DFT results

1. ferroelectric Pca21-phase HfO2 with uncompensated V_O (3.12% of O sites), (001) film at 0% biaxial strain, Hf32O62 cell, uniform polarization reversal with oxygen crossing the cation planes, through Pbcm: r²SCAN (remark: the same calculation in r2SCAN+rVV10 missed its lab check; real films switch at far lower fields) intrinsic E_c from the steepest slope of the path (forward) 17.4 MV/cm, backward-switching intrinsic E_c, from the steepest gradient of the energy–polarization path 17.4 MV/cm